Simulation summary

scalar-relativistic CCSD(T) run on isolated neutral Al–Pb atom pair, lowest electronic state found, classical scattering by the repulsive part of the potential, by centre-of-mass energy (remark: not checked against measurements) finished: momentum-transfer cross section (at 100 eV) = 4.21 Å², momentum-transfer cross section (at 300 eV) = 2.58 Å²
r²SCAN+rVV10 run on HfO2 in non-crystalline form, reaction Hf-O + NH3 → Hf-NH2 + H-O of one molecule with one Hf-O bond, at one 3.55 Å bond picked for a low transition state, with the attacked Hf bonded to 6 O, and the leaving O to 3 Hf at angles of 85°, 95° and 126° to the bond (remark: not checked against measurements; a learned potential made the glass; other bonds change too; the search is unsure in glasses with a metal; counted from a lower form of the glass) finished: energy of the molecule beside the bond before it reacts (relative to the free gas and the empty glass) = 0.25 eV
B3LYP-D4/C-PCM with no outer waters run on aqueous [PdCl2(H2O)2], square planar, singlet finished: O-H bond length of the most positive H = 0.974 Å, zero-point energy = 137.7 kJ/mol, coordination number of Pd = 4
RPBE + defect scattering theory run on Co1 Si1 (P213, no. 198), substitutional Hf on the Co site (remark: not checked against measurements; only the initial slope, as a whole at.% may add far less; may not be converged with the cell's size) finished: residual resistivity in the dilute limit = 2700 μΩ cm per at.%
DD-PBE0 run on N on O's site in amorphous InGaZnO4, at an O site originally bonded to Ga at 1.85 Å, Ga at 1.86 Å, Zn at 2.11 Å, Fermi level at the conduction band minimum, against ½N2 and ½O2 (remark: a learned potential made the glass; not checked against measurements, and a related check on crystals missed; a single hole may be bound too weakly; one site in one model) finished: formation energy (charge 0) = 4.53 eV
r²SCAN+rVV10 run on vdW stack of 4 MoS2 monolayers in AbA/BcB/AbA/BaB registry, sites lettered from the bottom, anions in capitals (remark: not checked against measurements) finished: share of the conduction band minimum on layer 1 from the bottom = 0.00 %, share of the conduction band minimum on layer 2 from the bottom = 0.00 %, share of the conduction band minimum on layer 3 from the bottom = 100 %, share of the conduction band minimum on layer 4 from the bottom = 0.00 %
HSE06 on r²SCAN geometries run on amorphous 3:2:1 indium-gallium-zinc oxide, In atom (neighbours O at 2.03, 2.05, 2.10 and 2.10 Å; nearest metal Zn at 3.08 Å; 2.24 Å from the defect) at an O vacancy (charge +1; the missing O was bonded to 3 In; nearest metals In at 2.1 Å, In at 2.2 Å, In at 2.3 Å, Ga at 3.0 Å and Ga at 3.4 Å) (remark: not checked against measurements; a learned potential made the glass; it may ionize in a larger cell; this method's Ga and In couplings were 30 to 70% too small in two measured radicals; the isotropic part lacks core polarization; this form is never the stable one in HSE06) finished: isotropic ¹¹⁵In hyperfine coupling = 292 MHz, principal ¹¹⁵In hyperfine value (smallest in size) = 276 MHz, principal ¹¹⁵In hyperfine value (middle in size) = 278 MHz, principal ¹¹⁵In hyperfine value (largest in size) = 323 MHz
scalar-relativistic r²SCAN run on isolated neutral Ni–Rb atom pair, lowest electronic state found, relative to the separate atoms (remark: not checked against measurements) finished: interaction energy (1.2 Å apart) = 39.93 eV, interaction energy (1.3 Å apart) = 24.52 eV, interaction energy (1.4 Å apart) = 14.77 eV, interaction energy (1.5 Å apart) = 8.664 eV, interaction energy (1.6 Å apart) = 4.903 eV, interaction energy (1.8 Å apart) = 1.320 eV
r²SCAN+rVV10 run on Mo single atom + V_Se(top) + V_Se(bottom), nearest pair, in free-standing 1T-PtSe2 monolayer, at the transition state for passing through finished: distance from the sheet's mid-plane = 0.46 Å, Bader charge of Mo = 1.16 e, Hirshfeld moment of Mo = 1.62 μB, net spin moment = 2 μB, shortest Mo-Pt distance = 2.36 Å, shortest Mo-Se distance = 2.53 Å
r²SCAN+rVV10 run on self-standing TiO2(111) film of 4 cationic layers derived from the bulk brookite structure, indexed on a 9.2 × 5.4 × 5.1 Å cell, bare (remark: not checked against measurements) finished: surface energy (mean of both faces) = 1.22 J/m², magnitude of the difference between its faces' vacuum levels = 0.00 eV
rev-vdW-DF2//r²SCAN+rVV10 run on amorphous Si3N4 with surface densities of 4.3 NH2 and 4.3 NH per nm², reaction NH2* + triazole → C2H2N3* + NH3 (triazole = 1,2,4-triazole), 1.16 nm² cell (remark: not checked against measurements; its edge-sharing tetrahedra may be unusually reactive; one patch of a glass that a learned potential made; the slab has a lower form) finished: reaction energy (from the separated reactants to the adsorbed products) = -0.73 eV, reaction energy (from the separated reactants to the separated products) = -0.30 eV, desorption energy of the gaseous product = 0.43 eV
ωB97M-V/SMD//B3LYP-D4 with no outer waters run on aqueous conversion of [Pb(NH3)4(H2O)]²⁺ (roughly square pyramidal, singlet) to [Pb(NH3)4]²⁺ (seesaw, singlet), balanced by liquid water (remark: not checked against measurements) finished: standard Gibbs energy change at 25 °C = -6.4 kJ/mol
PBEsol ΔSCF on r²SCAN geometries run on monoclinic HfO2(001) between TaN(001) electrodes, O atom (bonded to 2 Hf at 1.98 to 2.19 Å and 1 Ta at 2.09 Å; 3.0 Å from the defect's centre; 2.0 Å into the monoclinic HfO2(001) from the electrode's outer plane) at O on N's site (in the electrode's outer plane) in a stack (remark: atoms' shifts narrowly missed their lab check; one small model of the interface; the stack has a lower, rebuilt form; the oxide's binding energies are probably too high) finished: core-level O 1s binding energy (from the Fermi level, calibrated to one measured line) = 531.50 eV
optB88-vdW//rev-vdW-DF2 run on NbSi2 (P6422), (10-10) surface, outer planes as cut: Si2/Nb/Si2/Si at depths of 0.0/0.7/1.3/2.0 Å (remark: not checked against measurements) finished: surface energy (at mid-range chemical potentials) = 2.27 J/m²
PBEsol run on F at the coincidence interface of Ru(0001) with Ti-terminated TiN(111), one solute atom per 1.01 nm², matched at 16:13 surface cells, rotated by 13.9°, TiN strained by 0.3% and 0.3% (remark: the same calculation in r2SCAN missed its lab check; an idealized interface, with no sites tried inside the TiN; the conductor would break within itself first) finished: Rice-Wang change in the work of separation per solute atom (negative if embrittling) (solute on the Ru fracture surface) = -1.67 eV
PBE0-D3(BJ)//ωB97X-D3(BJ) run on gaseous In(iPr-fmd)2, name: bis(N,N'-diisopropylformamidinato)indium (remark: not checked against measurements) finished: vertical ionization energy = 6.22 eV, adiabatic ionization energy = 4.90 eV, vertical electron affinity = 0.80 eV, adiabatic electron affinity (the anion is rearranged) = 1.84 eV, anion vertical detachment energy (the anion is rearranged) = 2.84 eV
RPBE//rev-vdW-DF2 run on CHCHCHCHCHC on the (111) surface of nickel (remark: the same calculation in rev-vdW-DF2 missed its lab check) finished: formation energy (against CH4(g) and H2(g)) = 8.39 eV
PBEsol run on Gd-doped wurtzite AlN with Gd on 33.3% of cation sites, (0001) film at -1% biaxial strain, one quasi-random Al32Gd16N48 cell, uniform polarization reversal through the layered hexagonal structure (remark: not checked against measurements) finished: switching barrier = 394.2 meV per formula unit, energy of the reversed state relative to the start, with the dopants left in place = 3.1 meV per formula unit
ωB97M-V/SMD//B3LYP-D4 run on second intermediate in the aqueous cleavage of the Si-N bond of Si(NH2)2F-N(SiH3)2 (a cluster model of silicon nitride) by acid hydrolysis with H3O⁺, 3 further explicit waters, etchant at 1 mol/L, associative path; at this point: adduct finished: Si-N Wiberg bond order (bond to the leaving group) = 0.71, intrinsic atomic orbital charge on the central Si = 1.81 e, intrinsic atomic orbital charge on the leaving N = -1.33 e, Si-O Wiberg bond order (new bond) = 0.68
dielectric-dependent range-separated hybrid r²SCAN run on Cl adatom on freestanding monolayer 1T-SnSe2 finished: most stable charge with Fermi level in mid gap = 1 e, highest stable charge = 1 e, lowest stable charge = -1 e
rev-vdW-DF2 with spin-orbit coupling run on monolayer BN on a polar monolayer of α-In2Se3-type Ga2Se3, √7×√7 on √3×√3 cells, rotated by 11°, the polar layer strained to fit, as the polar layer's dipole switches from away from BN to toward it (remark: not checked against measurements) finished: change in the valence band offset (BN's edge minus the polar layer's) = -1.051 eV, change in the mean electrostatic potential at BN's atoms relative to the polar layer's = 1.016 V
RPBE//r²SCAN+rVV10 run on Co(0001) with a single adatom, reaction Co(PF3)* + PF3(g) → Co(PF3)2* at the added Co atom (originally bonded to 3 Co), 1.31 nm² cell (remark: not checked against measurements; a state may be metastable) finished: reaction energy of the ligand's uptake = -0.59 eV
HISS run on ordered Hf0.5Zr0.5O2 (Pc, no. 7), substitutional Pt on the Hf site, net spin 0 μB at charge 0 and 1 μB at charge -1 finished: mass-weighted displacement ΔQ between the charge states (0/-1) = 4.18 amu^½ Å, largest displacement of an atom between the charge states (0/-1) = 0.51 Å
RPBE//rev-vdW-DF2 run on the reaction SiIN(C(CH3)(NCH3))(CH3)* → Me-amd* + SiI* on Si-terminated IrSi(011) (axes b < a < c), Me-amd: N,N'-dimethylacetamidinate (remark: not checked against measurements; an adsorbate has partly split) finished: reaction energy (each species adsorbed separately) = 0.30 eV